Calculated properties

Compound & Space group & Case & experiment & Theory & Remark & Result \\
\hline
hexagonal BaPt4In6 & P-6m2 & point defect Al_{In} (12-fold site), on 1 of 18 sublattice sites & - & r2SCAN & - & a-axis length 7.805 Å; unit-cell edge length c 4.440 Å; mean distance between the dopant and its 12 nearest neighbours 3.083 Å; change in average atomic volume -0.930 % \\
tetragonal Ag4SnSe5 & I4/m & - & - & r2SCAN & - & a-axis length 8.884 Å; unit-cell edge length c 5.523 Å; D_calc 7.200 g cm⁻³; nearest-neighbor distance averaged over all atoms 2.687 Å; minimum distance between any two atoms 2.678 Å \\
PdCoO2 delafossite & - & point defect Fe_{Pd}, on 1 of 7 sublattice sites & - & r2SCAN & - & a-axis length 2.821 Å; unit-cell edge length c 17.76 Å \\
cubic Fe7Al4Ge6 & Im-3m & - & - & r2SCAN & doubtful & a-axis length 7.695 Å \\
Ba2AgB2O6 & C2/m & C substituting for B, 1 in 6 & - & r2SCAN & - & a-axis length 10.47 Å; b 5.197 Å; unit-cell edge length c 6.447 Å; mean distance between the dopant and its 3 nearest neighbours 1.289 Å; change in average atomic volume 0.552 % \\
tetragonal Mg2HgZnSe4 & I-42m & point defect Sb_{Mg}, on 1 of 8 sublattice sites & - & r2SCAN & - & a-axis length 6.037 Å; unit-cell edge length c 11.75 Å; mean distance between the dopant and its 4 nearest neighbours 2.802 Å; change in average atomic volume 2.751 % \\
orthorhombic Fe4Co2Pt5Ni5 & Amm2 & - & - & r2SCAN & - & a-axis length 3.741 Å; b 7.503 Å; unit-cell edge length c 14.38 Å \\
trigonal Ru2Cu7Al3 & P3m1 & point defect Zn_{Cu} (next to 4 Al and 10 Cu), 14.3% Zn doping & - & r2SCAN & - & a-axis length 4.116 Å; unit-cell edge length c 10.36 Å; mean distance between the dopant and its 14 nearest neighbours 2.734 Å; change in average atomic volume 1.596 % \\
trigonal CoCuSn2 & P-3m1 & - & - & r2SCAN & - & a-axis length 4.001 Å; unit-cell edge length c 5.079 Å; D_calc 8.489 g cm⁻³; nearest-neighbor distance averaged over all atoms 2.560 Å; minimum distance between any two atoms 2.539 Å \\
orthorhombic Ti3NbMn4 & Pmmm & point defect Ta_{Ti} (14-fold site), on 1 of 12 sublattice sites & - & r2SCAN & - & a-axis length 2.995 Å; b 4.232 Å; unit-cell edge length c 8.436 Å; mean distance between the dopant and its 14 nearest neighbours 2.772 Å; change in average atomic volume 0.552 % \\
hexagonal HfCrAlC & P-6m2 & point defect Sn_{Al} (next to 6 Al and 6 Cr), on 1 of 8 sublattice sites & - & r2SCAN & - & a-axis length 3.125 Å; unit-cell edge length c 13.61 Å; mean distance between the dopant and its 12 nearest neighbours 2.978 Å; change in average atomic volume 1.313 % \\
A15 W3Si & Pm-3n & - & a = 4.91 Å (A15) & r2SCAN & - & a-axis length 4.914 Å \\
monoclinic SiGe2N4 & P21/m & point defect In_{Ge} (site 2 of 2), on 1 of 8 sublattice sites & - & r2SCAN & - & a-axis length 8.021 Å; b 3.048 Å; unit-cell edge length c 7.954 Å; mean distance between the dopant and its 4 nearest neighbours 2.038 Å; change in average atomic volume 3.589 % \\
cubic Sc3ZrO & Pm-3m & - & - & r2SCAN & - & a-axis length 4.520 Å \\
trigonal BaInCrF6 & P3m1 & point defect Cd_{In}, on 1 of 6 sublattice sites & - & r2SCAN & - & a-axis length 5.745 Å; unit-cell edge length c 4.670 Å; mean distance between the dopant and its 12 nearest neighbours 2.882 Å; change in average atomic volume -0.156 % \\
orthorhombic ScZnVO4 & Imma & - & - & r2SCAN & - & a-axis length 5.876 Å; b 6.151 Å; unit-cell edge length c 8.625 Å \\
monoclinic Mg3Ni4P4 & C2/m & - & - & r2SCAN & - & a-axis length 7.341 Å; b 12.21 Å; unit-cell edge length c 3.757 Å \\
rhombohedral GeSi8C & R3m & point defect P_{Si} (site 1 of 8), on 1 of 32 sublattice sites & - & r2SCAN & - & a-axis length 3.743 Å; unit-cell edge length c 45.52 Å; mean distance between the dopant and its 4 nearest neighbours 2.323 Å; change in average atomic volume -0.097 % \\
monoclinic Ag2FeGeSe4 & Pm & - & - & r2SCAN & - & a-axis length 6.812 Å; b 7.968 Å; unit-cell edge length c 7.295 Å \\
monoclinic V2Al3 & C2/m & point defect Ge_{Al} (14-fold site), 11.1% Ge doping & - & r2SCAN & - & a-axis length 9.066 Å; b 3.410 Å; unit-cell edge length c 6.370 Å; mean distance between the dopant and its 14 nearest neighbours 2.854 Å; change in average atomic volume -0.550 % \\
Ti2CSb & R-3m & - & - & r2SCAN & - & a-axis length 3.234 Å; unit-cell edge length c 20.13 Å; D_calc 6.272 g cm⁻³; nearest-neighbor distance averaged over all atoms 2.350 Å; minimum distance between any two atoms 2.147 Å \\
MnPd4Cu3 & P4/mmm & Ag substituting for Cu (site 2 of 3), 1 in 12 & - & r2SCAN & not the ground state & a-axis length 4.277 Å; unit-cell edge length c 6.044 Å; mean distance between the dopant and its 8 nearest neighbours 2.709 Å; change in average atomic volume 1.400 % \\
trigonal MgZn3S4 & P3m1 & point defect P_{S} (site 7 of 8), on 1 of 24 sublattice sites & - & r2SCAN & - & a-axis length 3.848 Å; unit-cell edge length c 25.45 Å; mean distance between the dopant and its 4 nearest neighbours 2.495 Å; change in average atomic volume 0.455 % \\
hexagonal MoAl5 & P6322 & point defect Cu_{Mo}, on 1 of 8 sublattice sites & - & r2SCAN & - & a-axis length 4.859 Å; unit-cell edge length c 8.885 Å; mean distance between the dopant and its 12 nearest neighbours 2.792 Å; change in average atomic volume 0.026 % \\